Within r2SCAN+rVV10, a 3-layer stack of WSe2 in AbA BcB AbA stacking (sites lettered from the bottom, anions in capitals, doped by two symmetric gates, carriers at 300 K, atoms held fixed) (remark: not checked against measurements) is found to have a share of the carriers on layer 1 from the bottom with 0.3×10¹³ holes per cm² of 0.20, a share of the carriers on layer 2 from the bottom with 0.3×10¹³ holes per cm² of 0.60, a share of the carriers on layer 3 from the bottom with 0.3×10¹³ holes per cm² of 0.20, a share of the carriers on layer 1 from the bottom with 0.3×10¹³ electrons per cm² of 0.30, a share of the carriers on layer 2 from the bottom with 0.3×10¹³ electrons per cm² of 0.40 and a share of the carriers on layer 3 from the bottom with 0.3×10¹³ electrons per cm² of 0.30.

Within rev-vdW-DF2 with spin-orbit coupling, a 3-layer stack of InSe in AbbA BccB AbbA stacking (stacking written from the bottom layer up, anion sites capitalized, field-effect doping with two symmetric gates, 300 K electronic temperature, no relaxation upon doping) (remark: not checked against measurements) is found to have a share of the carriers on layer 1 from the bottom with 0.3×10¹³ holes per cm² of 0.27, a share of the carriers on layer 2 from the bottom with 0.3×10¹³ holes per cm² of 0.47, a share of the carriers on layer 3 from the bottom with 0.3×10¹³ holes per cm² of 0.27, a share of the carriers on layer 1 from the bottom with 0.3×10¹³ electrons per cm² of 0.32, a share of the carriers on layer 2 from the bottom with 0.3×10¹³ electrons per cm² of 0.37 and a share of the carriers on layer 3 from the bottom with 0.3×10¹³ electrons per cm² of 0.32.

AbA/BcB/CaC-stacked 3-layer WS2 (stacking written from the bottom layer up, anion sites capitalized, field-effect doping with two symmetric gates, 300 K electronic temperature, no relaxation upon doping) was studied in rev-vdW-DF2 with spin-orbit coupling (remark: not checked against measurements), where its share of the carriers on layer 1 from the bottom with 0.3×10¹³ holes per cm² equals 0.16, its share of the carriers on layer 2 from the bottom with 0.3×10¹³ holes per cm² equals 0.57, its share of the carriers on layer 3 from the bottom with 0.3×10¹³ holes per cm² equals 0.28, its share of the carriers on layer 1 from the bottom with 0.3×10¹³ electrons per cm² equals 0.42, its share of the carriers on layer 2 from the bottom with 0.3×10¹³ electrons per cm² equals 0.43 and its share of the carriers on layer 3 from the bottom with 0.3×10¹³ electrons per cm² equals 0.15.

Within r2SCAN+rVV10, the AbA-CaC-AbA polytype of 3-layer MoSe2 (stacking written from the bottom layer up, anion sites capitalized, field-effect doping with two symmetric gates, 300 K electronic temperature, no relaxation upon doping) (remark: not checked against measurements) is found to have a share of the carriers on layer 1 from the bottom with 0.3×10¹³ holes per cm² of 0.22, a share of the carriers on layer 2 from the bottom with 0.3×10¹³ holes per cm² of 0.56, a share of the carriers on layer 3 from the bottom with 0.3×10¹³ holes per cm² of 0.22, a share of the carriers on layer 1 from the bottom with 0.3×10¹³ electrons per cm² of 0.23, a share of the carriers on layer 2 from the bottom with 0.3×10¹³ electrons per cm² of 0.55 and a share of the carriers on layer 3 from the bottom with 0.3×10¹³ electrons per cm² of 0.23.

Within LDA, the AbA-CaC-AbA polytype of 3-layer MoS2 (stacking written from the bottom layer up, anion sites capitalized, field-effect doping with two symmetric gates, 300 K electronic temperature, no relaxation upon doping) (remark: not checked against measurements) is found to have a share of the carriers on layer 1 from the bottom with 0.3×10¹³ holes per cm² of 0.22, a share of the carriers on layer 2 from the bottom with 0.3×10¹³ holes per cm² of 0.55, a share of the carriers on layer 3 from the bottom with 0.3×10¹³ holes per cm² of 0.22, a share of the carriers on layer 1 from the bottom with 0.3×10¹³ electrons per cm² of 0.22, a share of the carriers on layer 2 from the bottom with 0.3×10¹³ electrons per cm² of 0.56 and a share of the carriers on layer 3 from the bottom with 0.3×10¹³ electrons per cm² of 0.22.